DFT results

Formula  Symmetry  Method  Result
C4H14Cl2N2OV  C2/c  r²SCAN+rVV10  electric field gradient V_zz at N -6.20 ×10²¹ V/m²; EFG asymmetry (N) 0.39; unsigned quadrupole coupling constant (QCC) of N 3.07 MHz; highest nuclear quadrupole resonance frequency of nitrogen 2.60 MHz; electric field gradient V_zz at V 6.89 ×10²¹ V/m²; EFG asymmetry (V) 0.50
BaSrMgTe3  Pnma  r²SCAN+rVV10  electric field gradient V_zz at Ba -3.88 ×10²¹ V/m²; EFG asymmetry (Ba) 0.20; unsigned quadrupole coupling constant (QCC) of Ba 22.2 MHz; highest nuclear quadrupole resonance frequency of barium 11.2 MHz; electric field gradient V_zz at Sr 2.30 ×10²¹ V/m²; EFG asymmetry (Sr) 0.75